| Compound | Space group | Functional | Remark | n(0) | Electronic contribution to the dielectric constant | Optical constant n at 589 nm | Reciprocal dispersive power | Direct optical absorption onset E_onset at 1 μm⁻¹ [eV] | Computed absorption edge offset above E_g [eV] |
|---|---|---|---|---|---|---|---|---|---|
| Ba2NdNbO6 (barium neodymium niobate) | Fm-3m | r2SCAN shifted to the HSE06 gap | 4f levels left out | 2.05 | 4.22 | 2.10 | 30 | 4.63 | 0.18 |